Computed values

crystal & space group & system & observed & method & result \\
\hline
WC-type molybdenum mononitride & P-6m2 & - & MoN (hexagonal): density 9.18 g/cm³ (theoretical (full) density) & DFT (PBEsol) & calculated density 9.22 g/cm³; formation energy with respect to competing phases 111 meV per atom; DOS(E$_{F}$) 0.53 per eV per atom \\
Ba$_{3}$Ir$_{4}$B$_{4}$ & I4/mmm & - & - & r2SCAN+rVV10 & E$_{f}$ -0.52 eV/atom \\
AuInSe$_{2}$ & I-42m & - & - & HSEsol & E$_{f}$ -0.43 eV/atom \\
Pd$_{5}$IrTe$_{4}$ & C2 & - & - & DFT (r2SCAN) & average volume per atom 21.3 Å³ per atom \\
La$_{5}$Bi$_{3}$O$_{12}$ & P2$_{1}$2$_{1}$2$_{1}$ & - & - & r2SCAN+U & average volume per atom 17.9 Å³ per atom \\
Ca$_{4}$ThB$_{10}$C$_{10}$ & P4/m & (001) facet & - & DFT (r2SCAN) & r2SCAN-calculated energy of nondissociative adsorption of CH$_{4}$ -0.25 eV \\
RbPrSe$_{4}$ & P4/nbm & - & - & r2SCAN+rVV10 & E$_{f}$ -1.38 eV/atom \\
Cd27Be6Ga2S35 & P1 & - & - & r2SCANh & calculated electronic band gap 1.08 eV \\